Calculated properties

1. clean Ru(0001), reaction C2F3O2* + H2 → CF3COOH + H* at a full inhibitor layer of CF3COOH (bound by CF3COOH → C2O2F3* + ½ H2; 6.3 per nm²), 1.57 nm² cell: r2SCAN+rVV10 (remark: this method missed its lab check on layers' densities and losses) energy barrier with respect to the adsorbed state 0.93 eV, saddle-point energy relative to the isolated reactants 0.31 eV, ΔE, separated reactants → adsorbed products -0.28 eV, net reaction energy with reactants and products at infinite separation 0.51 eV, reaction energy for desorption of the gaseous product 0.80 eV
2. bare noncrystalline HfO2, reaction Mo(PhEt)2 → Mo(PhEt)* + PhEt (Mo(PhEt)2 = bis(ethylbenzene)molybdenum), 1.19 nm² cell: rev-vdW-DF2//r2SCAN+rVV10 (remark: not checked against measurements; one patch of a glass that a learned potential made) net reaction energy with reactants and products at infinite separation -0.59 eV
3. amorphous SiO2 with 4.1 OH per nm², reaction Mo(MeCp)(CO)2(NO) → Mo(MeCp)(CO)(NO)* + CO (Mo(MeCp)(CO)2(NO) = dicarbonyl(methylcyclopentadienyl)(nitrosyl)molybdenum) at a full inhibitor layer of (dimethylamino)trimethylsilane (bound by SiMe3(NMe2) + H* → SiC3H9* + C2H7N; 2.8 per nm²), 1.45 nm² cell, gas at 10 Pa: transition-state theory on ωB97M-V//r2SCAN+rVV10 (remark: not checked against measurements; one patch of a glass that a learned potential made; the slab has a lower form; with estimated vibrations) log10 of the net turnover frequency in s⁻¹ at 150 °C, neglecting competing reactions -16.5, log10 of the net turnover frequency in s⁻¹ at 250 °C, neglecting competing reactions -13.7, log10 of the net turnover frequency in s⁻¹ at 350 °C, neglecting competing reactions -11.8
4. clean TiN(100) surface, reaction Ru(EtCp)(NC4H4) → C11H12NRu* + H* (by C-H scission, on the surface's metal atoms; Ru(EtCp)(NC4H4) = (ethylcyclopentadienyl)(pyrrolyl)ruthenium) at a full inhibitor layer of bis(dimethylamino)dimethylsilane (bound by SiMe2(NMe2)2 → SiC4H12N* + C2H6N*; 1.1 per nm²), 1.78 nm² cell, gas at 10 Pa: transition-state theory on optB88-vdW//r2SCAN+rVV10 (remark: not checked against measurements; an unconfirmed saddle; with estimated vibrations) lg(k_rev/s⁻¹), T = 250 °C 8.1, log10 of the reaction probability at 250 °C -13.7
5. clean Cu(111), reaction C5H9O2* → C5H9O* + O* at a full inhibitor layer of pivalic acid (bound by tBuCOOH → C5H9O2* + ½ H2; 3.4 per nm²), 1.48 nm² cell: r2SCAN+rVV10 (remark: this method missed its lab check on layers' densities and losses) kinetic barrier 1.76 eV
6. amorphous InGaZnO4 surface with an OH density of 6.9 nm⁻², reaction HfCp(NMe2)3 → Hf(C5H5)(NMe2)2* + NMe2* (with further changes of bonds; HfCp(NMe2)3 = (cyclopentadienyl)tris(dimethylamido)hafnium), 1.16 nm² cell: HSE06-D3(BJ)//r2SCAN+rVV10 (remark: not checked against measurements; one patch of a glass that a learned potential made; other bonds change too; the slab has a lower form) ΔE, separated reactants → adsorbed products -1.36 eV
7. amorphous Al2O3 surface with an OH density of 7.2 nm⁻², reaction O-H* + ZnEt2 → O-ZnEt* + C2H6 (ZnEt2 = diethylzinc) at a full inhibitor layer of aniline (bound by aniline + OH* → C6H6N* + H2O; 4.5 per nm²), less one molecule per cell,, 1.11 nm² cell: r2SCAN+rVV10 (remark: one patch of a glass that a learned potential made; the slab has a lower form) Bader partial charge on the reacting H atom in the transition-state structure 0.41 e, Bader partial charge on the reacting Zn atom in the transition-state structure 0.97 e, Bader partial charge on the reacting C atom in the transition-state structure -0.39 e
8. model of the native oxide film on cobalt, wurtzite CoO(0001) with bridging OH at a surface density of 5.7 nm⁻², reaction SiMe2(NMe2)2 → SiMe2(NMe2)* + NMe2* (SiMe2(NMe2)2 = bis(dimethylamino)dimethylsilane), 1.40 nm² cell: r2SCAN+rVV10 (remark: not checked against measurements) ΔE, separated reactants → adsorbed products -1.38 eV
9. bare W(110), reaction [C4H11O3Si]H* + HfCp(NMe2)3 → [C4H11O3Si]Hf(C5H5)(NMe2)2* + HNMe2 (HfCp(NMe2)3 = (cyclopentadienyl)tris(dimethylamido)hafnium) at a full inhibitor layer of butyltrihydroxysilane (bound by Si(nBu)(OH)3 → SiC4H11O3* + ½ H2; 5.4 per nm²), 1.48 nm² cell, gas at 10 Pa: transition-state theory on r2SCAN+rVV10 (remark: not checked against measurements; from a constrained structure, not a true saddle; with estimated vibrations) Arrhenius activation energy at 250 °C, relative to the adsorbed state 5.08 eV, log10(A / s⁻¹) for the reaction from the adsorbed state at 250 °C 8.2, log10 of the rate constant from the adsorbed state in s⁻¹ at 250 °C -40.7, log10 of the reaction probability at 250 °C -55.6
10. amorphous Si3N4 with 4.3 NH2 and 4.3 NH per nm², reaction N-[C6H12BO2]* + Hf(NMe2)4 → N-Hf(NMe2)3* + [C6H12BO2]NMe2 (Hf(NMe2)4 = tetrakis(dimethylamido)hafnium) at a full inhibitor layer of pinacolborane (bound by HBpin + H* → BC6H12O2* + H2; 1.7 per nm²), less one molecule per cell,, 1.16 nm² cell, gas at 10 Pa: transition-state theory on optB88-vdW//r2SCAN+rVV10 (remark: not checked against measurements; crowded by its periodic images; its edge-sharing tetrahedra may be unusually reactive; one patch of a glass that a learned potential made; the slab has a lower form; with estimated vibrations) log10 of the net turnover frequency in s⁻¹ at 150 °C, neglecting competing reactions -19.6, log10 of the net turnover frequency in s⁻¹ at 250 °C, neglecting competing reactions -17.4, log10 of the net turnover frequency in s⁻¹ at 350 °C, neglecting competing reactions -15.8
11. non-crystalline Ta2O5 (OH coverage 4.7 nm⁻²) carrying the adduct of O-H* + Mo(C6H6)2 → O-Mo(C6H6)(C6H6·H)*, reaction Mo(C6H6)(C6H6·H)* + H2 → MoH(C6H6)(C6H6·H)* + H* (with that H on an atom that held the fragment), 1.27 nm² cell, gas at 10 Pa: transition-state theory on rev-vdW-DF2//r2SCAN+rVV10 (remark: not checked against measurements; a lower path may exist; one patch of a glass that a learned potential made; the slab has a lower form; with estimated vibrations) log10 of the rate constant from the adsorbed state in s⁻¹ at 250 °C -1.3
12. Si0.5Ge0.5(100)-(2×1), with one H on each dimer atom, reaction RuCp2 → Ru(C5H5)* + C5H5* (RuCp2 = bis(cyclopentadienyl)ruthenium), 1.22 nm² cell: HSE06-D3(BJ)//r2SCAN+rVV10 (remark: not checked against measurements; one random arrangement of the alloy; other bonds change too) reaction energy to the adsorbed products relative to the separated reactants (annealed surface) 1.37 eV
13. hydroxylated monoclinic ZrO2(-111), with 4.5 bridging OH per nm², carrying the product of O-H* + Mo(MeCp)(CO)2(NO) → O-Mo(CO)2(NO)* + MeCpH, reaction Mo(CO)2(NO)* + H2 → MoH(CO)2(NO)* + H* (with that H on an atom that held the fragment), 1.33 nm² cell: r2SCAN+rVV10 (remark: the reference surface relaxed to a lower form) Bader partial charge on the reacting O atom in the transition-state structure -1.23 e, Bader partial charge on the reacting Mo atom in the transition-state structure 1.72 e